Calculated properties

When Ti₂In₂N (R-3m) is calculated with r2SCAN, the energy of formation is -0.93 eV per atom. When Ba4Ti3V(BO3)8 (R-3c) is calculated with r²SCAN+rVV10, the energy of formation is -3.04 eV per atom. We ran r2SCAN on AuBe₁₂ (I4/mmm) and found that its energy of formation is 0.09 eV per atom. When Be₃Zn₃P₄ (Pm) is calculated with r2SCAN, the energy of formation is -0.26 eV per atom. When NaAgFe₂S₄ (P2₁) is calculated with r2SCAN, the energy of formation is -0.53 eV per atom. We ran r²SCAN+rVV10 on Cu₂Ge₂Te₃ (P-1) and found that its energy of formation is -0.08 eV per atom. When La3AgO5 (P21/m) is calculated with r2SCAN, the energy of formation is -3.08 eV per atom. When SrSn₂Bi₂As₂ (R-3m) is calculated with r2SCAN, the energy of formation is -0.42 eV per atom. When Zn₄SnO₅ (Pm) is calculated with r²SCAN+rVV10, the energy of formation is -1.59 eV per atom. We ran r²SCAN+rVV10 on HgBe₃O₄ (P-62c) and found that its energy of formation is -2.17 eV per atom. We ran r2SCAN on Ta₆AuC₅ (P6₃/mmc) and found that its energy of formation is -0.63 eV per atom. When Sr7Ta4V2O21 (P1) is calculated with r2SCAN, the energy of formation is -3.23 eV per atom. When LiMn₂H₄ (Fd-3m) is calculated with r2SCAN, the energy of formation is -0.13 eV per atom. When LaAlZrO5 (P-1) is calculated with r2SCAN, the energy of formation is -3.61 eV per atom. We ran r2SCAN on Ga6Se (P-3m1) and found that its energy of formation is -0.07 eV per atom. We ran r²SCAN+U on CuNiCoFeO₄ (P2₁/m) and found that its energy of formation is -1.23 eV per atom. When PdAuIn2 (Fm-3m) is calculated with r²SCAN+rVV10, the energy of formation is -0.33 eV per atom. When hulsite (Fe₃O₂(BO₃)) is calculated with r²SCAN+U, the energy of formation is -1.91 eV per atom. We ran r²SCAN+rVV10 on Cs₃Eu₂F₉ (P-3m1) and found that its energy of formation is -3.52 eV per atom. When half-Heusler NbCoSb (F-43m) is calculated with r2SCAN, the energy of formation is -0.20 eV per atom. When RuPoBr₆ (P2/c) is calculated with r²SCAN+rVV10, the energy of formation is -0.35 eV per atom. We ran r2SCAN on Cs₄HgCdAsP (R3m) and found that its energy of formation is -0.44 eV per atom. We ran r2SCAN on SrCu2RhN3 (Pmm2) and found that its energy of formation is -0.08 eV per atom. We ran r2SCAN on ScCuZnP₂ (P3m1) and found that its energy of formation is -0.82 eV per atom. When NaTlRhMo₂O₃(PO₄)₃ (Pmmn) is calculated with r²SCAN+U, the energy of formation is -2.06 eV per atom. When TlMg₂RuO₆ (R3) is calculated with HSE06, the energy of formation is -1.57 eV per atom. We ran r2SCAN on Th₇Hf₃O₂₀ (P1) and found that its energy of formation is -4.04 eV per atom. When PdZrF₈ (Pc) is calculated with r²SCAN+rVV10, the energy of formation is -2.67 eV per atom. We ran r2SCAN on ordered Fe₂Ge₀.₅Si₀.₅ (P3m1) and found that its energy of formation is -0.06 eV per atom. We ran r2SCAN on LaGa₃O₃ (Pc) and found that its energy of formation is -2.02 eV per atom. We ran r²SCAN+rVV10 on ordered AlTe₀.₅S₂.₅ (P1) and found that its energy of formation is -0.72 eV per atom. When BaCoGaN₂ (P2₁/c) is calculated with r2SCAN, the energy of formation is -0.11 eV per atom.